tetragonal CoAl$_{2}$ (space group P4/mmm, tetragonal) by r2SCAN -> closest Co–Al contact distance 2.43 Å
monoclinic K$_{3}$Ce$_{2}$YS$_{6}$ (space group C2/m, monoclinic) by r2SCAN+rVV10 -> convex hull distance ΔE$_{hull}$ 4 meV atom⁻¹, E$_{coh}$ per atom 5.02 eV/atom, mass density 3.46 g/cc
monoclinic TlInCr$_{2}$O$_{8}$·2H$_{2}$O (space group C2/m, monoclinic) by r2SCAN -> formation energy per atom -1.52 eV/atom
Sc2FePdC (space group P4/mmm) by r2SCAN -> maximum integrated spin magnetization within an atomic sphere 1.90 μ_B
MnGe13Si17P (space group Pm) by r2SCAN -> mean combined spin moment of each Mn atom and the polarization it induces 3.71 μ_B
orthorhombic VNi$_{3}$ (space group Pmmn, orthorhombic) by r2SCAN -> formation energy per atom -0.22 eV/atom
triclinic Li$_{6}$Ni$_{2}$O$_{7}$ (space group P$\bar{1}$, triclinic) by r2SCAN+U -> Ni 3d orbital occupancy per atom 8.0, centre of gravity of the occupied Ni 3d states with respect to the top of the valence band -3.81 eV, O 2p orbital occupancy per atom 5.1, centre of gravity of the occupied O 2p states with respect to the top of the valence band -2.40 eV
triclinic C$_{14}$H$_{8}$CuF$_{4}$N$_{4}$O$_{4}$ (space group P$\bar{1}$, triclinic) by r2SCAN+rVV10 -> ⟨V$_{Bader}$⟩(Cu) 12.6 Å³, ⟨V$_{Bader}$⟩(C) 8.5 Å³, ⟨V$_{Bader}$⟩(O) 15.8 Å³, ⟨V$_{Bader}$⟩(N) 13.6 Å³, ⟨V$_{Bader}$⟩(H) 5.1 Å³, ⟨V$_{Bader}$⟩(F) 14.8 Å³
trigonal Ba$_{3}$CaPt$_{2}$O$_{9}$ (space group P$\bar{3}$m1, trigonal) by r2SCAN -> second-order elastic constant C$_{11}$ 226 GPa, second-order elastic constant C$_{12}$ 90.4 GPa, second-order elastic constant C$_{13}$ 90.5 GPa, second-order elastic constant C$_{33}$ 209 GPa, second-order elastic constant C$_{44}$ 73.1 GPa, second-order elastic constant C$_{14}$ -6.0 GPa
Tl2SnAs2Se6 (space group P-3) by r2SCAN+rVV10 -> m$_{e}$* 0.40 m₀
YHfCu10 (space group Pmmm) by r2SCAN -> Fermi-level density of states 0.62 per eV per atom
trigonal Sc$_{3}$MgCu$_{8}$ (space group P3m1, trigonal) by r2SCAN -> real permittivity ε′ at 633 nm -9.0, imaginary part of the dielectric constant at a wavelength of 633 nm 15
monoclinic NiFeCrO$_{4}$ (space group P2$_{1}$, monoclinic) by r2SCAN+U shifted to the HSE06 gap -> n(589 nm) nearly ⊥ ab 2.25, index of refraction for b-polarized light (589 nm) 2.27, real part of the refractive index at 589 nm with the electric field 6° off the a axis 2.27
trigonal RbAsSeO$_{6}$ (space group P312, trigonal) by r2SCAN -> density of states effective mass for electrons 0.67 m₀, conduction-band effective DOS at 300 K 1.4e+19 cm⁻³, energy difference between the first and second conduction bands 2.06 eV, effective mass of holes 10 m₀, m$_{dh}$* 27 m₀, effective valence band density of states (300 K) 3.5e+21 cm⁻³
tetragonal Zr$_{3}$Pd$_{4}$Sb$_{4}$ (space group I$\bar{4}$2m, tetragonal) by r2SCAN -> m$_{e}$* 0.84 m₀
monoclinic Zr$_{4}$N$_{5}$ (space group C2/m, monoclinic) by r2SCAN -> Fermi-level density of states 0.22 per eV per atom
triclinic barium pyrophosphate (space group P1, triclinic) by r2SCAN -> mean atoms-in-molecules (AIM) charge on Ba 1.69 e, mean atoms-in-molecules (AIM) charge on P 3.86 e, mean atoms-in-molecules (AIM) charge on O -1.59 e
tetragonal BaAu$_{3}$Sn$_{4}$ (space group P4/mmm, tetragonal) by r2SCAN -> imaginary dielectric function ε$_{2}$ (interband only) at 0.5 eV 62, imaginary dielectric function ε$_{2}$ (interband only) at 0.75 eV 37, imaginary dielectric function ε$_{2}$ (interband only) at 1 eV 32, imaginary dielectric function ε$_{2}$ (interband only) at 1.25 eV 27, imaginary dielectric function ε$_{2}$ (interband only) at 1.5 eV 22, imaginary dielectric function ε$_{2}$ (interband only) at 2 eV 19
orthorhombic RbLaCdSe$_{3}$ (space group Cmcm, orthorhombic) by r2SCAN+rVV10 -> m$_{e}$* 0.29 m₀
trigonal TlSb(SO$_{4}$)$_{2}$ (space group P$\bar{3}$, trigonal) by HSE06 -> theoretical min. direct gap 5.30 eV, theoretical E$_{g}$^SOC 4.96 eV, theoretical minimum direct band gap with spin-orbit coupling 5.00 eV
Pr3Cu4Sn4 (space group Immm) by r2SCAN -> maximum ρλ over the transport axes 51.7 ×10⁻¹⁶ Ω m²
orthorhombic Rb$_{3}$Co(NO$_{3}$)Cl$_{4}$ (space group Pnma, orthorhombic) by HSE06 -> theoretical min. direct gap 4.83 eV
orthorhombic Mg$_{3}$PN (space group Pnma, orthorhombic) by HSE06 -> theoretical min. direct gap 2.37 eV, theoretical E$_{g}$^SOC 2.37 eV
rhombohedral TlBiMg$_{2}$O$_{6}$ (space group R3, rhombohedral) by r2SCAN -> mean atoms-in-molecules (AIM) charge on Tl 1.62 e, mean atoms-in-molecules (AIM) charge on Bi 2.54 e, mean atoms-in-molecules (AIM) charge on Mg 1.76 e, mean atoms-in-molecules (AIM) charge on O -1.28 e
Ta4WMn5 (space group P4/mmm) by r2SCAN -> Ta 5d contribution to N(E$_{F}$) in states per eV per Ta atom 0.17, W 5d contribution to N(E$_{F}$) in states per eV per W atom 0.41, Mn 3d contribution to N(E$_{F}$) in states per eV per Mn atom 0.28
cubic ZrTaW$_{4}$ (space group F$\bar{4}$3m, cubic) by r2SCAN -> reflectivity at 450 nm 59 %, reflectivity at 550 nm 57 %, reflectivity at 633 nm 57 %, reflectivity at 650 nm 58 %
rhombohedral Mg$_{16}$AgAl$_{12}$ (space group R3m, rhombohedral) by r2SCAN -> EFG tensor eigenvalue V$_{zz}$ for Ag 2.84 ×10²¹ V/m², electric field gradient asymmetry η at the silver nucleus 0.00
NaAgS2O3·H2O (space group Pc) by r2SCAN -> second-order elastic constant C$_{44}$ 14.9 GPa, second-order elastic constant C$_{55}$ 13.3 GPa, second-order elastic constant C$_{66}$ 10.9 GPa, second-order elastic constant C$_{15}$ -4.6 GPa, second-order elastic constant C$_{25}$ 0.7 GPa, second-order elastic constant C$_{35}$ 1.6 GPa
cubic K$_{2}$UTcO$_{6}$ (space group Fm$\bar{3}$m, cubic) by r2SCAN shifted to the HSE06 gap -> refractive index in the long-wavelength limit 2.40, ε$_{∞}$ 5.75, real refractive index (589 nm) 2.63, energy at which direct absorption first reaches 1 per micrometre 2.54 eV, theoretical onset–gap separation (E$_{onset}$ − E$_{gap}$) 0.70 eV, energy at which direct absorption first reaches 10 per micrometre 2.93 eV
La6Bi2Te3S (space group C2/m) by HSE06 -> theoretical electronic band gap 0.00 eV
hexagonal Ag$_{3}$InGa$_{3}$ (space group P6$_{3}$/mmc, hexagonal) by r2SCAN -> V/N 19.6 Å³/atom
Ag4Zn5Ga2 (space group P2/m) by r2SCAN -> Ag 4d orbital occupancy per atom 9.8, centre of gravity of the occupied Ag 4d states with respect to the Fermi energy -5.47 eV, Zn 3d orbital occupancy per atom 10, centre of gravity of the occupied Zn 3d states with respect to the Fermi energy -7.97 eV, Ga 4s orbital occupancy per atom 1.3, centre of gravity of the occupied Ga 4s states with respect to the Fermi energy -6.78 eV